First-principles data

According to optB88-vdW, ordered GaSb$_{0.5}$P$_{0.5}$ in No. 115 has an energy of mixing from GaSb and GaP in the F-43m structure of 70.23 meV/atom.